Calculated properties

Formula & Case & Method & Remark & Result \\
\hline
SiI3CH2CHCH2 adsorbed on Si-terminated PtSi(011) (axes b < a < c) & - & RPBE//rev-vdW-DF2 & the same calculation in rev-vdW-DF2 missed its lab check & ΔE$_{ads}$ (negative for stable adsorption) -0.56 eV; energy of formation from CH$_{4}$(g), SiH$_{4}$(g), HI(g) and H$_{2}$(g) 0.92 eV \\
La(iPrCp)3 adsorbed on α-cristobalite SiO2(101) with 4.9 single silanols per nm² & coverage 0.61 per nm², intact & ωB97M-V//r2SCAN+rVV10 & the same calculation in r2SCAN+rVV10 missed its lab check & binding energy to the surface (negative if bound) -1.63 eV \\
Ta(NMe2)5 adsorbed on amorphous Al2O3 with 7.2 OH per nm² & coverage 0.45 per nm², intact & rev-vdW-DF2//r2SCAN+rVV10 & not checked against measurements; partly dissociated, with a bond stretched by over 18%; one small patch, and a learned potential made the glass; the surface is metastable, as it has a lower form; at best metastable, as a reacted form is lower in r2SCAN+rVV10; a bond of the surface opens & binding energy to the surface (negative if bound) -1.26 eV \\
CH$_{2}$F$_{2}$ on O-precovered Ru(0001) (quarter monolayer, hcp hollows, 2×2 periodicity) & non-dissociative adsorption, θ = 0.99 nm⁻² & vdW-DF2 & not checked against measurements & binding energy to the surface (negative if bound) -0.34 eV \\
clean MgO(100) with adsorbed C$_{2}$H$_{6}$ & non-dissociative adsorption, θ = 0.71 nm⁻² & RPBE-D3//r2SCAN+rVV10 & - & binding energy to the surface (negative if bound) -0.33 eV \\
MeOH adsorbed on GaN(0001), with OH on three in four of the top Ga atoms and H2O on the rest & non-dissociative adsorption, θ = 0.95 nm⁻² & ωB97M-V//r2SCAN+rVV10 & not checked against measurements; the slab has an unscreened polarization field; the surface is metastable, as it has a lower form & binding energy to the surface (negative if bound) -0.70 eV \\
Ru(EtCp)2 adsorbed on Mo(110), with half a layer of O in threefold hollows (2×1) & non-dissociative adsorption, θ = 0.89 nm⁻² & rev-vdW-DF2 & not checked against measurements & binding energy to the surface (negative if bound) -0.90 eV \\
SiH$_{2}$I$_{2}$/OH:4H-SiC(0001), with each top-layer Si bonded to a single OH & non-dissociative adsorption, θ = 1.02 nm⁻² & rev-vdW-DF2//r2SCAN+rVV10 & not checked against measurements; an idealized termination & binding energy to the surface (negative if bound) -0.35 eV \\
CH$_{2}$ on clean Si(100)-p(2×2) with buckled dimers & non-dissociative adsorption, θ = 0.85 nm⁻² & RPBE-D3//r2SCAN+rVV10 & the same calculation in r2SCAN+rVV10 missed its lab check & binding energy to the surface (negative if bound) -4.54 eV \\
NH3 adsorbed on bare Ni(111) & coverage 1.20 per nm², intact & rev-vdW-DF2 & the same calculation in r2SCAN+rVV10 missed its lab check & binding energy to the surface (negative if bound) -0.98 eV \\
SiH$_{3}$Cl bound to hydroxylated monoclinic HfO$_{2}$($\bar{1}$11), areal OH densities: terminal 2.3/nm², bridging 2.3/nm² & non-dissociative adsorption, θ = 0.76 nm⁻² & HSE06-D3//r2SCAN+rVV10 & not checked against measurements; partly dissociated, with a bond stretched by over 18%; at best metastable, as a reacted form is lower in r2SCAN+rVV10 & binding energy to the surface (negative if bound) -1.62 eV \\
CH$_{2}$CHCHCH$_{2}$ on the Al-terminated (001) surface of θ-phase CuAl$_{2}$ & - & optB88-vdW//rev-vdW-DF2 & the same calculation in rev-vdW-DF2 missed its lab check & ΔE$_{ads}$ (negative for stable adsorption) -1.90 eV; energy of formation from CH$_{4}$(g) and H$_{2}$(g) 2.80 eV \\
atomic Cl adsorbed on fluorinated anatase TiO2(101), with 5.2 terminal F and 5.2 bridging F per nm² & coverage of 0.86 nm⁻² & ωB97M-V//r2SCAN+rVV10 & not checked against measurements & binding energy to the surface (negative if bound) -0.10 eV; E$_{ads}$ (vs. ½ Cl$_{2}$) 1.15 eV \\
H$_{2}$ adsorbed on the bare (111) facet of Cu & non-dissociative adsorption, θ = 1.14 nm⁻² & r2SCAN+rVV10 & this method missed its lab check; at best metastable, as a reacted form is lower in r2SCAN+rVV10 & binding energy to the surface (negative if bound) -0.04 eV \\
Zn(C$_{2}$H$_{5}$)$_{2}$ on the (111) surface of iridium precovered with 15.5 zinc atoms per nm² & A = 1.03 nm² & optB88-vdW//rev-vdW-DF2 & the same calculation in rev-vdW-DF2 missed its lab check on clean surfaces & ΔE$_{ads}$ (negative for stable adsorption) -0.57 eV \\
HCl adsorbed on diamond(111), with one H on each top C atom & coverage 1.14 per nm², intact & CCSD(T)-corrected RPA+rSE//r2SCAN+rVV10 & not checked against measurements & binding energy to the surface (negative if bound) -0.11 eV \\